DFT results

- Al₅P₃Sb₂ in No. 160: HISS+SOC theoretical band gap 0.74 eV
- MgHgS2 in P-4m2: PBEsol on HSE06 bands with spin–orbit coupling one-third of the trace of the electron mobility tensor at 300 K 206.3 cm² V⁻¹ s⁻¹, electron mobility perpendicular to the c axis at 300 K 204.7 cm² V⁻¹ s⁻¹, c-axis electron mobility μn (300 K) 209.6 cm² V⁻¹ s⁻¹
- BaBiPO₆ in No. 149: r2SCAN meta-GGA (remark: without LO-TO splitting) highest optical phonon frequency at Γ 713 cm⁻¹
- BaZn₂GaGe in No. 119, using the BaAu₂GaGe cell parameters: GGA-PBEsol phonon contribution to the basal-plane electrical resistivity at 300 K 37.38 μΩ·cm, phonon contribution to the c-axis resistivity at 300 K 44.66 μΩ·cm, electron-phonon coupling constant λ 0.616, electron MFP at 300 K 4.761 nm
- 1T-SnSe₂ in No. 164, [11-20], [1-100] shear strain component = +4.5%: rVV10 energy relative to the unstrained structure 5.476 meV atom⁻¹, shear stress component 1.443 GPa
- ZrTiZn₁₀ in No. 12: r2SCAN meta-GGA average bond length from Ti to its 12 closest atoms 2.777 Å, average bond length from Zr to its 12 closest atoms 2.826 Å
- LuCuO₂ in No. 166: GGA-PBEsol (remark: doubtful: two programs disagree under PBEsol) mh* (harmonic average over directions) 1.383 m0
- CsNbS₂ in No. 187: r2SCAN meta-GGA ρ_calc 5.316 g/cm^3, average distance from each atom to its closest neighbor 2.746 Å, unit cell dimension a 3.532 Å, c lattice constant 8.385 Å, ⟨d⟩ from the Cs site to its 14 NNs 3.555 Å
- Cd₂Zn₂S₃Se in No. 6: AM05 ΔEf -0.64 eV atom⁻¹
- Ca3W2N6 in I4/mmm: DFT-LDA mean density of states in a window of roughly ±0.4 eV centred on EF 0.096 states/eV per atom
- Sn₇C in No. 215, [001], [110] shear strain component = +4.5%: HSE06 hybrid DFT theoretical band gap 0.00 eV
- TeSbBr in P3m1: RPA@r2SCAN ΔEf -0.41 eV atom⁻¹
- Rb₂TeS₂ in No. 36, +3% biaxial strain in (001), no Poisson relaxation: HSE06 hybrid DFT theoretical lowest direct bandgap 1.971 eV
- Sn2TeS3 in R-3m: PBEsol+D3(BJ) volume 24.2 Å³/atom
- half-Heusler MgPtSb: HSE12 lowest q = 0 optical phonon frequency ν_opt (minus sign if imaginary) 140.5 cm⁻¹
- K2CdZnF6 in Fm-3m: PET-MAD-S 1.6 (machine-learned potential) longitudinal wave speed cL in a polycrystal 5.202 km/s, isotropic aggregate VS 2.629 km/s, Debye temperature from elastic constants 356.7 K